According to PBE, Al substituting for Cd (next to 3 Se and 1 Te) in Cd2SeTe (R3m) (1 in 14) has a substitution energy of 0.42 eV. At the PBEsol level, Cd on the Al site in α-AlF3 (R-3c, #167) (on 1 of 8 sublattice sites) shows a substitution energy of 9.41 eV.